Q: What does r2SCAN meta-GGA give for a (10-10)-oriented surface of hexagonal Mn5Si3 in P63/mcm?
A: The electron work function is 4.73 eV.

Task: estimate the r2SCAN meta-GGA result for Nd6NpO12 in R-3.
Answer: average volume per atom 15.7 Å^3/atom

Task: estimate the r²SCAN+rVV10, harmonic result for rhombohedral Sb2S3 in R-3m.
Answer: lowest zone-center optical phonon frequency from r2SCAN (imaginary modes shown as negative) 51 cm⁻¹, r2SCAN maximum zone-center phonon frequency without the nonanalytic correction 291 cm⁻¹, r2SCAN frequency of the softest cell-doubling mode (imaginary shown as negative) -56 cm⁻¹, r2SCAN most negative phonon frequency (0 if no imaginary modes) -56 cm⁻¹ and maximum phonon wavenumber at the r2SCAN level 291 cm⁻¹

Q: What does an index that was given by hand give for orthorhombic YScAl in Cmcm (gap: HSE06) (remark: with an index that was given by hand)?
A: The mask's best-focus shift between two pitches is 20.0 nm, the layer thickness d (OD = 3, λ = 193 nm) is 77 nm, the dense-line contrast of the mask is 94.9 %, the n (film, λ = 193 nm) is 0.52 and the k_film(193 nm) is 1.54.

Task: estimate the r2SCAN meta-GGA result for tetragonal CeMg4Rh2 in P42/mnm.
Answer: magnetization M 0.00 μB/atom

Q: What does an optimally tuned hybrid (PBE-based, with a spin-orbit correction) give for tetragonal AgZn2GaS4 in I-42m?
A: The offset of the lowest direct gap above the band gap, calculated with the optimally tuned hybrid is 0.00 eV.

Task: estimate the r2SCAN meta-GGA result for monoclinic Pd2AsSe in P21/c.
Answer: ρ_calc 8.38 g/cm3, energy above the convex hull of competing phases 50 meV atom⁻¹, cohesive energy 3.73 eV atom⁻¹ and density of states at the Fermi level 0.46 per eV per atom

Q: What does r²SCAN+rVV10 give for hexagonal Hf2Te3 in P63/mmc?
A: The current spin polarization P (majority minus minority) is 0.00 %, the RMS Fermi velocity v_F,rms is 3.69 10⁵ m/s, the ħω_p (minimum over directions) is 0.18 eV, the resistivity × mean free path (ρλ) is 80.8 10⁻¹⁶ Ω m², the resistivity × electron MFP, best axis is 54.1 10⁻¹⁶ Ω m² and the plasma frequency along the a axis is 1.92 eV.

Task: estimate the HSE06 hybrid DFT result for rhombohedral Sr2Zr7O16 in R-3.
Answer: total (electronic + ionic) dielectric constant 19.7

Q: What does r²SCAN+rVV10 give for a (01-18)-oriented surface of rhombohedral NaSn2As2 in R-3m?
A: The electron work function is 4.41 eV.

Q: What does r²SCAN with the coupling to phonons give for orthorhombic La3RhSe2 in Immm (spin-orbit: if heavy)?
A: The γ (r2SCAN, with SOC correction if any) is 17.61 mJ/(mol K²).

Task: estimate the r²SCAN, for the best-conducting or the mean polarisation result for Mn3Si in Fm-3m (remark: above a zero of ε1 at 0.77 eV that is too damped to count).
Answer: lowest plasmon energy ħω_p (highest-conductivity or averaged polarization) 21.41 eV

Q: What does phonons at Γ and the response to a field (r²SCAN) give for tetragonal Rb2HgSnTe4 in I-42m (temperature: 600, bands: hse06, carriers: electrons, doping: 19)?
A: The AMSET input static dielectric constant ε_0 is 11.3 and the effective POP energy is 14 meV.

Q: What does r²SCAN+rVV10 give for orthorhombic TiV2O4 in Cmmm?
A: The bulk modulus B is 137 GPa.

Q: What does r²SCAN+rVV10 with the gap of HSE06, with independent particles give for rhombohedral CdAl4Sb4S in R3m?
A: The k_film(193 nm) is 2.43 and the n (film, λ = 193 nm) is 1.24.

Q: What does r2SCAN meta-GGA give for the (210) surface of PHS2 in Pna21?
A: The surface energy per unit area is 0.06 J m-2.